Measurements on PbLaCuS3 (orthorhombic) find a density of 6.341 g/cm³ (calculated from lattice parameters, X-ray diffraction).
Q: What does r2SCAN+rVV10 give for PbLaCuS$_3$ (space group Pnma, orthorhombic)?
A: The density is 6.37 g/cm³, the energy above competing phases is 12 meV/atom and the cohesive energy is 4.81 eV/atom.

Q: What does DFT (r2SCAN) give for HeNb$_4$Co$_6$Si$_2$ (space group Amm2, orthorhombic) (NM calculation)?
A: The density is 8.29 g/cm³, the cohesive energy is 4.91 eV/atom and the states at Fermi level is 0.831 per eV per atom.

Q: What does DFT (r2SCAN) give for FeCo5Ga2 (space group I4/mmm)?
A: The density is 8.78 g/cm³, the energy above competing phases is 42 meV/atom, the cohesive energy is 4.38 eV/atom and the states at Fermi level is 0.37 per eV per atom.

Experimentally, HgAl2S4 (Fd-3m) has a density of 4.68 g/cm³ (spinel, metastable high-pressure phase, X-ray density).
Task: estimate the DFT (r2SCAN) result for spinel HgAl$_2$S$_4$.
Answer: density 4.64 g/cm³, energy above competing phases 20 meV/atom and cohesive energy 3.74 eV/atom

Task: estimate the DFT (r2SCAN) result for NiTi$_2$O$_5$ (space group Cmcm, orthorhombic).
Answer: density 4.34 g/cm³, energy above competing phases 34 meV/atom and cohesive energy 6.29 eV/atom

Task: estimate the r2SCAN+rVV10 result for InSbSe (space group Pbam).
Answer: density 5.77 g/cm³, energy above competing phases -11 meV/atom and cohesive energy 3.16 eV/atom

Q: What does r2SCAN+rVV10 give for YPdGa$_2$ (space group Cmcm, orthorhombic)?
A: The density is 7.67 g/cm³, the energy above competing phases is -26 meV/atom, the cohesive energy is 4.58 eV/atom and the states at Fermi level is 0.37 per eV per atom.

In experiments on MnO (Fm-3m), the density is 5.37 g/cm³ (296 K).
Task: estimate the r2SCAN+U+rVV10 result for rock salt manganese monoxide.
Answer: density 5.43 g/cm³

Task: estimate the DFT (r2SCAN) result for Mn$_9$Fe$_4$Ga$_{11}$ (space group Cmmm, orthorhombic).
Answer: density 7.35 g/cm³, energy above competing phases 91 meV/atom, cohesive energy 3.41 eV/atom and states at Fermi level 0.53 per eV per atom

Task: estimate the DFT (r2SCAN) result for Ge$_3$Si$_{13}$ (space group P1, triclinic).
Answer: density 2.94 g/cm³, energy above competing phases 5 meV/atom and cohesive energy 4.52 eV/atom

Task: estimate the DFT (r2SCAN) result for Pd$_5$B (space group P2$_1$/c, monoclinic).
Answer: density 10.86 g/cm³, energy above competing phases -3 meV/atom, cohesive energy 4.68 eV/atom and states at Fermi level 0.31 per eV per atom

Task: estimate the DFT (r2SCAN) result for Hf$_2$IrN$_2$ (space group P-3m1, trigonal).
Answer: density 13.06 g/cm³, energy above competing phases 516 meV/atom, cohesive energy 6.99 eV/atom and states at Fermi level 0.22 per eV per atom

Task: estimate the DFT (r2SCAN) result for CaPbO3 (space group Pnma).
Answer: density 7.17 g/cm³, energy above competing phases 17 meV/atom and cohesive energy 4.63 eV/atom

Q: What does r2SCAN+U+rVV10 give for Ca$_2$TaMoO$_6$ (space group P2$_1$/c, monoclinic)?
A: The density is 6.19 g/cm³ and the energy above competing phases is -36 meV/atom.

Task: estimate the DFT (r2SCAN) result for Ta$_2$Nb$_2$Ru (space group I4/mmm, tetragonal).
Answer: density 12.69 g/cm³, energy above competing phases -1 meV/atom, cohesive energy 7.27 eV/atom and states at Fermi level 0.56 per eV per atom

Task: estimate the DFT (r2SCAN) result for BaMgSbF (space group P4/nmm, tetragonal).
Answer: density 4.81 g/cm³, energy above competing phases -29 meV/atom and cohesive energy 4.00 eV/atom